Computed values

We ran r²SCAN on hexagonal intermetallic Yb5Pt3 (space group P63/mcm, no. 193) and found that its ytterbium 5d occupation number per atom is 1.7, its ytterbium 5d band centre (filled states only, Fermi level at zero) is -2.72 eV, its ytterbium 4f occupation number per atom is 13.7, its ytterbium 4f band centre (filled states only, Fermi level at zero) is -0.26 eV, its platinum 5d occupation number per atom is 9.0 and its platinum 5d band centre (filled states only, Fermi level at zero) is -3.36 eV.
When orthorhombic gold indium telluride AuInTe2 (space group Pbcn, no. 60) is calculated with r2SCAN+rVV10, the gold 5d occupation number per atom is 9.8, the occupied Au 5d band center relative to the valence band maximum is -3.04 eV, the indium 5s occupation number per atom is 1.2, the occupied In 5s band center relative to the valence band maximum is -5.42 eV, the indium 5p occupation number per atom is 1.8 and the tellurium 5s occupation number per atom is 1.8.
When hexagonal BaNdZn3GaO7 (space group P63mc, no. 186) is calculated with r²SCAN, the barium 5p occupation number per atom is 5.9, the occupied Ba 5p band center relative to the valence band maximum is -11.55 eV, the neodymium 5d occupation number per atom is 1.2, the occupied Nd 5d band center relative to the valence band maximum is -2.64 eV, the zinc 3d occupation number per atom is 9.9 and the occupied Zn 3d band center relative to the valence band maximum is -4.33 eV.
When hexagonal intermetallic HfNiPdAl (space group P63mc, no. 186) is calculated with r²SCAN, the hafnium 5d occupation number per atom is 2.9, the hafnium 5d band centre (filled states only, Fermi level at zero) is -2.55 eV, the nickel 3d occupation number per atom is 8.8, the nickel 3d band centre (filled states only, Fermi level at zero) is -1.98 eV, the palladium 4d occupation number per atom is 9.2 and the palladium 4d band centre (filled states only, Fermi level at zero) is -4.09 eV.
When C14H24N6O12S2Zn (space group P-1) is calculated with r2SCAN+rVV10, the carbon 2p occupation number per atom is 2.3, the occupied C 2p band center relative to the valence band maximum is -6.25 eV, the oxygen 2p occupation number per atom is 4.8, the occupied O 2p band center relative to the valence band maximum is -4.28 eV, the sulfur 3p occupation number per atom is 2.7 and the occupied S 3p band center relative to the valence band maximum is -5.31 eV.
When monoclinic yttrium arsenide Y6As5 (space group C2/m, no. 12) is calculated with r2SCAN+rVV10, the yttrium 4d occupation number per atom is 2.0, the arsenic 4s occupation number per atom is 1.5, the arsenic 4s band centre (filled states only, Fermi level at zero) is -10.93 eV, the arsenic 4p occupation number per atom is 4.0 and the arsenic 4p band centre (filled states only, Fermi level at zero) is -2.88 eV.
When tetragonal Cs2SeBr2F4 (space group I4/mmm, no. 139) is calculated with r2SCAN+rVV10, the fluorine 2p occupation number per atom is 5.5 and the occupied F 2p band center relative to the valence band maximum is -4.07 eV.
We ran r²SCAN on orthorhombic intermetallic Mn2Rh (space group Pnma, no. 62) and found that its manganese 3d occupation number per atom is 5.5, its manganese 3d band centre (filled states only, Fermi level at zero) is -3.14 eV, its rhodium 4d occupation number per atom is 8.5 and its rhodium 4d band centre (filled states only, Fermi level at zero) is -2.58 eV.
We ran r²SCAN on tetragonal calcium platinum tin germanide Ca2Pt4SnGe3 (space group P-4m2, no. 115) and found that its platinum 5d occupation number per atom is 9.1, its platinum 5d band centre (filled states only, Fermi level at zero) is -3.84 eV, its tin 5s occupation number per atom is 1.4, its tin 5s band centre (filled states only, Fermi level at zero) is -8.08 eV, its tin 5p occupation number per atom is 2.8 and its tin 5p band centre (filled states only, Fermi level at zero) is -3.92 eV.
When hexagonal zirconium aluminum antimonide Zr5AlSb3 (space group P63/mcm, no. 193) is calculated with r²SCAN, the antimony 5p occupation number per atom is 3.5 and the antimony 5p band centre (filled states only, Fermi level at zero) is -3.83 eV.
When monoclinic ferric sulphate (space group P21/c, no. 14) is calculated with r2SCAN+U, the iron 3d occupation number per atom is 5.6, the occupied Fe 3d band center relative to the valence band maximum is -5.89 eV, the sulfur 3p occupation number per atom is 1.2, the occupied S 3p band center relative to the valence band maximum is -6.24 eV, the oxygen 2p occupation number per atom is 4.9 and the occupied O 2p band center relative to the valence band maximum is -2.99 eV.
We ran r2SCAN+rVV10 on rhombohedral rubidium lanthanum yttrium telluride Rb4LaY3Te8 (space group R-3m, no. 166) and found that its tellurium 5s occupation number per atom is 1.7, its occupied Te 5s band center relative to the valence band maximum is -9.91 eV, its tellurium 5p occupation number per atom is 4.9 and its occupied Te 5p band center relative to the valence band maximum is -1.54 eV.
When monoclinic magnesium niobium palladium antimonide Mg2NbPd3Sb3 (space group Cc, no. 9) is calculated with r²SCAN, the niobium 4d occupation number per atom is 4.2, the occupied Nb 4d band center relative to the valence band maximum is -2.63 eV, the palladium 4d occupation number per atom is 9.3, the occupied Pd 4d band center relative to the valence band maximum is -4.14 eV, the antimony 5s occupation number per atom is 1.6 and the occupied Sb 5s band center relative to the valence band maximum is -10.05 eV.
We ran r2SCAN+rVV10 on monoclinic potassium calcium uranium telluride K3Ca2UTe6 (space group C2/m, no. 12) and found that its potassium 3p occupation number per atom is 6.0, its occupied K 3p band center relative to the valence band maximum is -13.25 eV, its uranium 6d occupation number per atom is 2.6, its uranium 5f occupation number per atom is 2.9, its occupied U 5f band center relative to the valence band maximum is -0.40 eV and its tellurium 5s occupation number per atom is 1.8.
When hexagonal yttrium iridium phosphide YIrP (space group P63/mmc, no. 194) is calculated with r²SCAN, the yttrium 4d occupation number per atom is 2.0, the yttrium 4d band centre (filled states only, Fermi level at zero) is -2.87 eV, the iridium 5d occupation number per atom is 8.1, the iridium 5d band centre (filled states only, Fermi level at zero) is -3.15 eV, the phosphorus 3p occupation number per atom is 3.7 and the phosphorus 3p band centre (filled states only, Fermi level at zero) is -4.54 eV.
We ran r2SCAN+rVV10 on Bi2Cu2InO4S2 (space group I4/mmm) and found that its sulfur 3p occupation number per atom is 4.9 and its sulfur 3p band centre (filled states only, Fermi level at zero) is -3.53 eV.
We ran r²SCAN on tetragonal strontium indium fluoride Sr3In2F12 (space group P4/mbm, no. 127) and found that its indium 5s occupation number per atom is 0.4, its occupied In 5s band center relative to the valence band maximum is -4.31 eV, its indium 5p occupation number per atom is 0.5, its occupied In 5p band center relative to the valence band maximum is -2.73 eV, its fluorine 2p occupation number per atom is 5.7 and its occupied F 2p band center relative to the valence band maximum is -1.47 eV.
When triclinic cesium potassium oxide CsK2O (space group P-1, no. 2) is calculated with r2SCAN+rVV10, the cesium 5p occupation number per atom is 5.9, the cesium 5p band centre (filled states only, Fermi level at zero) is -10.11 eV, the potassium 3p occupation number per atom is 5.8, the potassium 3p band centre (filled states only, Fermi level at zero) is -15.17 eV, the oxygen 2p occupation number per atom is 5.4 and the oxygen 2p band centre (filled states only, Fermi level at zero) is -1.82 eV.
We ran r²SCAN on triclinic intermetallic Mg2Pd5Pt4 (space group P-1, no. 2) and found that its palladium 4d occupation number per atom is 9.4, its palladium 4d band centre (filled states only, Fermi level at zero) is -2.60 eV, its platinum 5d occupation number per atom is 9.1 and its platinum 5d band centre (filled states only, Fermi level at zero) is -3.13 eV.
When Mg3GaSn2 (space group Cmmm) is calculated with r²SCAN, the tin 5p occupation number per atom is 3.4 and the tin 5p band centre (filled states only, Fermi level at zero) is -2.94 eV.
When monoclinic rubidium thallium tin telluride RbTlSnTe2 (space group C2/m, no. 12) is calculated with r2SCAN+rVV10, the rubidium 4p occupation number per atom is 6.0, the occupied Rb 4p band center relative to the valence band maximum is -11.83 eV, the thallium 6s occupation number per atom is 1.9, the occupied Tl 6s band center relative to the valence band maximum is -5.09 eV, the thallium 6p occupation number per atom is 1.2 and the tin 5s occupation number per atom is 1.7.
We ran r2SCAN+U on rhombohedral lanthanum molybdenum oxide La7Mo7O30 (space group R-3, no. 148) and found that its lanthanum 5d occupation number per atom is 1.0, its occupied La 5d band center relative to the valence band maximum is -4.71 eV, its lanthanum 4f occupation number per atom is 0.2, its occupied La 4f band center relative to the valence band maximum is -3.60 eV, its molybdenum 4d occupation number per atom is 3.4 and its occupied Mo 4d band center relative to the valence band maximum is -5.73 eV.
When monoclinic zinc nickel fluoride ZnNiF5 (space group C2/c, no. 15) is calculated with r2SCAN+U, the zinc 3d occupation number per atom is 9.9, the occupied Zn 3d band center relative to the valence band maximum is -3.14 eV, the nickel 3d occupation number per atom is 7.9, the occupied Ni 3d band center relative to the valence band maximum is -2.76 eV, the fluorine 2p occupation number per atom is 5.7 and the occupied F 2p band center relative to the valence band maximum is -2.49 eV.
We ran r²SCAN on triclinic copper zinc germanide Cu3ZnGe (space group P-1, no. 2) and found that its copper 3d occupation number per atom is 9.8, its copper 3d band centre (filled states only, Fermi level at zero) is -3.43 eV, its zinc 3d occupation number per atom is 10, its zinc 3d band centre (filled states only, Fermi level at zero) is -7.84 eV, its germanium 4s occupation number per atom is 1.6 and its germanium 4s band centre (filled states only, Fermi level at zero) is -8.91 eV.
When orthorhombic intermetallic ScZrGa4 (space group Immm, no. 71) is calculated with r²SCAN, the scandium 3d occupation number per atom is 2.0, the scandium 3d band centre (filled states only, Fermi level at zero) is -2.15 eV, the zirconium 4d occupation number per atom is 3.2, the zirconium 4d band centre (filled states only, Fermi level at zero) is -2.38 eV, the gallium 4s occupation number per atom is 0.9 and the gallium 4s band centre (filled states only, Fermi level at zero) is -7.93 eV.
We ran r²SCAN on orthorhombic intermetallic Sc2PdCuIn4 (space group Amm2, no. 38) and found that its scandium 3d occupation number per atom is 1.8, its scandium 3d band centre (filled states only, Fermi level at zero) is -1.75 eV, its palladium 4d occupation number per atom is 9.3, its palladium 4d band centre (filled states only, Fermi level at zero) is -3.69 eV, its copper 3d occupation number per atom is 9.7 and its copper 3d band centre (filled states only, Fermi level at zero) is -3.56 eV.
When monoclinic rubidium actinium manganese selenide RbAcMnSe3 (space group P21/m, no. 11) is calculated with r2SCAN+rVV10, the rubidium 4p occupation number per atom is 6.0, the occupied Rb 4p band center relative to the valence band maximum is -10.31 eV, the manganese 3d occupation number per atom is 5.4, the occupied Mn 3d band center relative to the valence band maximum is -2.56 eV, the actinium 6d occupation number per atom is 1.8 and the actinium 5f occupation number per atom is 0.5.
When ScRuPdAl (space group Pmmm) is calculated with r²SCAN, the scandium 3d occupation number per atom is 1.8, the scandium 3d band centre (filled states only, Fermi level at zero) is -2.88 eV, the ruthenium 4d occupation number per atom is 7.6, the ruthenium 4d band centre (filled states only, Fermi level at zero) is -2.27 eV, the palladium 4d occupation number per atom is 9.3 and the palladium 4d band centre (filled states only, Fermi level at zero) is -4.19 eV.
When rhombohedral intermetallic Y3ScIr8 (space group R3m, no. 160) is calculated with r²SCAN, the yttrium 4d occupation number per atom is 2.1, the yttrium 4d band centre (filled states only, Fermi level at zero) is -3.00 eV, the scandium 3d occupation number per atom is 1.7, the scandium 3d band centre (filled states only, Fermi level at zero) is -2.50 eV, the iridium 5d occupation number per atom is 8.0 and the iridium 5d band centre (filled states only, Fermi level at zero) is -3.11 eV.
We ran r²SCAN on Hg2(CN2)Cl2 (space group P21/c) and found that its chlorine 3p occupation number per atom is 5.7 and its occupied Cl 3p band center relative to the valence band maximum is -1.85 eV.
We ran r²SCAN on Sr8GaRh3O16 (space group I-42m) and found that its oxygen 2p occupation number per atom is 5.1 and its oxygen 2p band centre (filled states only, Fermi level at zero) is -2.77 eV.
When tetragonal intermetallic Ca2Ag4Ga3Sn (space group P-4m2, no. 115) is calculated with r²SCAN, the tin 5s occupation number per atom is 1.5, the tin 5s band centre (filled states only, Fermi level at zero) is -7.44 eV, the tin 5p occupation number per atom is 3.1 and the tin 5p band centre (filled states only, Fermi level at zero) is -3.00 eV.